| Formula | Space group | Case | Method | ΔHf [eV/atom] |
|---|---|---|---|---|
| O3SnTl2 | Pnma | - | r2SCAN+rVV10 | -1.2 |
| AlCLa2Y | P4/mmm | - | r2SCAN | -0.3 |
| MoRh2Tc | I4/mmm | - | r2SCAN | -0.2 |
| BeCo4GaSi2 | P4/mmm | - | r2SCAN | -0.4 |
| Pt5Ti3 | Ibam | - | r2SCAN | -1.0 |
| La3PRh2 | Cmmm | - | r2SCAN | -1.0 |
| AsBrSr | P21/m | - | r2SCAN+rVV10 | -1.7 |
| Cd2O4Pb | Pbam | - | r2SCAN | -1.2 |
| ClFK | I4/mmm | - | HSE06 | -1.9 |
| ClCsO2 | Cmcm | - | r2SCAN | -0.8 |
| Au3Li3MgPt | R-3m | - | r2SCAN | -0.6 |
| Fe2Li3O5 | C2/m | - | r2SCAN | -1.9 |
| AuGaMg2 | Fm-3m | - | r2SCAN | -0.4 |
| GeInP | R3m | - | r2SCAN | -0.2 |
| RbRh2Sb2 | I4/mmm | - | r2SCAN+rVV10 | -0.5 |
| BiCFO3 | Pnma | - | HSE06 | -1.6 |
| CLiNO | R3m | - | r2SCAN | -1.1 |
| CeGe2Li4 | R-3m | - | r2SCAN+rVV10 | -0.5 |
| AgAl2Ir3Zn2 | P4/mmm | spin-paired calculation | r2SCAN | -0.6 |
| cubic Ge2In2O7 | - | - | HSE06 | -1.7 |
| AuNaZn | P4/nmm | - | PBE | -0.3 |
| CaH3Ru | Pm-3m | - | r2SCAN | -0.5 |
| PtRa2 | Fd-3m | - | r2SCAN | -0.6 |
| AsAuCa2 | Fm-3m | - | r2SCAN | -1.1 |